* bare (100) face of W, one impact of a neutral 25 eV He atom, normal incidence, impact line 1.21 Å from one top W atom and 1.58 Å from another top W atom, slab at 0 K: r²SCAN molecular dynamics (remark: the slab is thin for this impact; one trajectory, not a mean) maximum depth d_max of He below the topmost host atom (negative above it) 9.76 Å
* gaseous BH2Ph, name: phenylborane: binary-encounter-Bethe (BEB) theory on G0W0 levels//ωB97X-D3(BJ) (remark: not checked against measurements) total electron-impact ionization cross section Q_ion(70 eV) 16.6 Å², total electron-impact ionization cross section Q_ion(100 eV) 16.0 Å², total electron-impact ionization cross section Q_ion(200 eV) 12.5 Å², total electron-impact ionization cross section Q_ion(500 eV) 7.25 Å², total electron-impact ionization cross section Q_ion(1000 eV) 4.38 Å²
* HfC (Fm-3m), in shear on (001) along [110], other stresses relaxed: RPBE true (Cauchy) shear stress when sheared by 21% 27.7 GPa, true (Cauchy) shear stress when sheared by 24.5% 28.9 GPa, true (Cauchy) shear stress when sheared by 28% 28.7 GPa, true (Cauchy) shear stress when sheared by 31.5% 27.5 GPa
* amorphous Si3N4 with surface densities of 4.3 F per nm² and 4.3 NH per nm², N atom (bonded to 2 H and C, and to Si of the surface; donating an H bond to N) of intact adsorbed aniline, adsorbed at a surface density of 0.86 × 10¹⁴ per cm²: r²SCAN+rVV10 (remark: one small patch, and a learned potential made the glass; the surface is metastable, as it has a lower form) bonded N–H distance 1.02 Å, bonded N–C distance 1.44 Å, adsorbate–surface N–Si bond length 2.12 Å, H-bond distance between its own H and the accepting N atom 2.04 Å, height relative to the topmost heavy atom of the surface before adsorption 0.2 Å
* amorphous Ga2O3, O atom (bonded to 3 Ga at 1.81 to 1.99 Å), sample 7, generated by quenching, no defect introduced: LAK on r²SCAN geometries (remark: such values missed their lab check; a learned potential made the glass) electric quadrupole coupling constant C_Q of the O-17 nucleus 4.32 MHz
* zincblende GaAs (F-43m, no. 216), B_Ga-v_Ga, charge 0, spin 3/2, about Cs symmetry, nucleus: As with 1 B at 2.16 Å and 3 Ga at 2.49 Å, 3.47 Å from the atom with the most spin: HSE06 (remark: the ground state is unsure; the isotropic part lacks core polarization; in a test radical the isotropic part was over 25% off the all-electron value) smallest-magnitude principal value of the ⁷⁵As hyperfine tensor 18.2 MHz, ⁷⁵As principal hyperfine coupling constant of intermediate magnitude 19.2 MHz, principal HFCC A(⁷⁵As), greatest in magnitude 35.4 MHz
* a Si vacancy near the interface of Si3N4 on Si(111), 1.7 Å into the Si from interface 1, at a site bonded to 4 Si: HSE06 (remark: one site in one model; the defect moves or rebonds away from this site) net spin moment, q = 0 0.00 Bohr magnetons, smallest Si-Si interatomic distance across the vacant site (charge state 0) 3.02 Å
* a-In–Ga–Zn–O with cation ratio In:Ga:Zn = 1:4:1, O atom (bonded to 2 In, 1 Ga and 1 Zn; 2.52 Å from the defect) at an O vacancy holding one H (charge -1; as H on metal; the missing O was bonded to 1 In and 2 Ga; nearest metals In at 1.7 Å, Ga at 1.9 Å, Ga at 1.9 Å, Ga at 3.2 Å and Ga at 3.6 Å): r2SCAN (remark: such values missed their lab check; a learned potential made the glass; metals trap two of the electrons, and in HSE06 such forms are almost never as stable as charge +1) electric quadrupole coupling constant C_Q of the O-17 nucleus -2.78 MHz, electric-field-gradient (EFG) asymmetry η 0.89
* bare SnO2(110) in the rutile structure, ordered monolayer of the carboxylic acid C7HF5O2 (R-COOH → RCOO* + H*, R = pentafluorophenyl, H* on a surface anion): r²SCAN+rVV10 on rev-vdW-DF2 geometries (remark: this kind of calculation missed its lab check; sensitive to the slab's thickness) surface coverage that minimizes the energy per molecule (out of 1.86, 2.33 and 3.11) 1.86 molecules/nm²
* interstitial Ge atom in organosilicate glass (SiCOH) with 25% CH2 bridges, q = 0, average of the lowest-energy sites of the cells: r2SCAN (remark: this method missed its lab check; the glass is a bond-switching model) nearest-neighbour distance from Ge 1.57 Å
* a-In–Ga–Zn–O with cation ratio In:Ga:Zn = 4:1:1, Zn atom (bonded to 4 O; 2.96 Å from the defect) at an O vacancy (charge +2; the missing O was bonded to 2 In and 1 Ga; nearest metals Ga at 2.2 Å, In at 2.3 Å, In at 2.4 Å, Zn at 3.0 Å and In at 3.0 Å): HSE06 on r²SCAN geometries (remark: such values missed their lab check; a learned potential made the glass; includes a lasting rearrangement of the glass) zinc-67 quadrupolar coupling C_Q 28.5 MHz
* tetragonal SrTiO3(001) exposing a bare TiO2 surface plane, etch step *TiCl + HCl(g) → *TiCl-Cl + H (on 1 O) (HCl splitting its H-Cl bond; once the site has reacted with 1 HCl), surface area of 1.21 nm² per cell: HSE06-D3(BJ)//r²SCAN+rVV10 (remark: not checked against measurements; a higher saddle may lie on the way; other bonds change too; the product isn't quite the equation's; the saddle covers only a later part of the step; the saddle covers only part of the step; the saddle may be that of another motion) activation barrier in the reverse direction 1.28 eV
* clean (100)-oriented TiN surface, C atom (in C4H10N; bonded to 2 H, N and C; one of 2 alike) of the adsorbed product of the step Ta(NtBu)(NEt2)3 → Ta(NtBu)(NEt2)2* + NEt2*, adsorbed at a surface density of 0.86 × 10¹⁴ per cm²: r²SCAN ΔSCF on r²SCAN+rVV10 geometries (remark: not checked against measurements; the product may have lower forms) initial-state part of the C 1s shift (relative to C bonded to 2 H, N and C in gaseous Ta(NtBu)(NEt2)3, a mean over 6 such atoms, after adding the adsorbate-free surface's work function) -0.11 eV
* gaseous P(NH2)(NHtBu)2, name: aminobis(tert-butylamino)phosphine: ωB97M-V//ωB97X-D3(BJ) energy change on structural relaxation of the cation after vertical ionization -1.06 eV
* unmodified cobalt (0001), ordered monolayer of the carboxylic acid C12H25NO2 (R-COOH → RCOO* + ½ H2, R = 11-aminoundecyl), areal density 5.44 nm⁻², 2-molecule supercell: optB88-vdW on rev-vdW-DF2 geometries (remark: not checked against measurements; noisy by about 0.05 eV) work function of the bare surface 5.24 eV
* LaSi2 (I41/amd, no. 141), randomly distributed Si_La substitutional defects, mean over directions with stationary atoms, defect-to-lattice-site ratio 6.2:100, or 19% of the lanthanum positions: LDA + Kubo-Greenwood on PBEsol geometries (remark: many defects may have changed form on relaxing; not fully relaxed) residual resistivity ρ0 63.4 uOhm cm, concentration-normalised residual resistivity of the defects 10 μΩ cm per % of sites
* a-In–Ga–Zn–O with cation ratio In:Ga:Zn = 2:1:2, Ga atom (neighbours O at 1.79, 1.85 and 1.96 Å; nearest metal Zn at 2.88 Å; 1.83 Å from the defect) with the most spin in its sphere at an O vacancy with one H 3.8 Å away (charge 0; as H on metal; the missing O was bonded to 2 In and 1 Zn; the metals nearest to the vacant site are Zn at 1.6 Å, Ga at 1.8 Å, Zn at 2.2 Å, Zn at 3.1 Å and In at 3.1 Å): LAK on r²SCAN geometries (remark: not checked against measurements; a learned potential made the glass; the isotropic part lacks core polarization; this form is never the stable one in HSE06) isotropic hyperfine coupling a_iso of gallium-69 1506 MHz, ⁶⁹Ga principal HFCC (smallest in magnitude) 1438 MHz, principal value of A(⁶⁹Ga) with the second-largest magnitude 1444 MHz, principal value of A(⁶⁹Ga) with the largest magnitude 1637 MHz
* defect complex V_O + 2 H near the heterointerface of an amorphous La2O3 film on amorphous HfO2, 0.5 Å into the a-HfO2 from interface 1: TASK (remark: one site in one model; shallow levels aren't counted; the passivant doesn't stay bonded at the defect; includes a wider rearrangement of the stack; its depth differs with its charge) stable charge state at the a-La2O3 VBM 4 e, defect charge state with the Fermi level at the conduction band edge of amorphous La2O3 -2 e
* 2H-WS2 (P63/mmc) with a substitutional F_S density of 7.7×10²⁰ cm⁻³ (2.08% of the S sublattice), bulk, supercell with neutral dopants, fixed undoped r2SCAN+rVV10 lattice, Wyckoff site symmetry m, spin-orbit coupling omitted: LAK on r²SCAN+rVV10 geometries (remark: not checked against measurements; another form is close in energy, and other methods may prefer it; one dopant per cell can't show mixed charge states) free carriers per dopant in the host bands 0.00
* aqueous [Y(H2PO4)2(H2O)6]⁺, square antiprismatic, singlet, ligand bound by 2 phosphoryl O, protonated at phosphoryl O ×4; ligand, in any protonation state: phosphate: B3LYP-D4/C-PCM with 12 explicit outer waters mean Y–O_phosphoryl distance 2.327 Å, mean Y–O(H2O) bond length 2.449 Å, number of H-bonds donated by the solute to the outer waters 13, number of hydrogen bonds accepted from outer-sphere water molecules 8
* Al(CH3)2 adsorbed on Al-terminated γ-TiAl(110) precovered with 3.7 CH3CH(CH3)O per nm², 1.37 nm² cell: optB88-vdW//rev-vdW-DF2 (remark: the same calculation in rev-vdW-DF2 missed its lab check on clean surfaces; the layer rearranges into a higher form than its reference, and a lower one may exist; the search may have missed a lower arrangement of the layer) formation energy with Al(s), CH4(g) and H2(g) as reference states -0.06 eV
* the reaction Ir(cod)(Cp)* → Ir(cyclo[CH2CH2CHCHCH2CHCHCH])(Cp)* + H* on Ir(100), cod: 1,5-cyclooctadiene: harmonic transition-state theory on r²SCAN+rVV10//rev-vdW-DF2 (remark: the same calculation in rev-vdW-DF2 missed its lab check on barriers; an adsorbate's ring lies on the surface, and has nearly left its metal) log10(k_rev/s⁻¹) at 300 °C, per site at unit coverages -25.9
* an O vacancy holding one H in amorphous In-Sc oxide (In:Sc = 5:1), Fermi level at the conduction band minimum, against ½O2 and ½H2: HSE06 (relaxed in HSE06) (remark: a learned potential made the glass; not checked against measurements) SD of E_form over sites (charge state +1) 0.25 eV
* a 5-atom Sb cluster on 4H-SiC(0001), with one H on each top Si atom, lowest form found, unreacted with the surface: r²SCAN+rVV10 (remark: this method missed its lab check) cluster binding energy per atom with respect to atoms in vacuum (> 0 if bound) 2.22 eV, fragmentation energy, N → 3 + 2 atoms, both fragments adsorbed 2.47 eV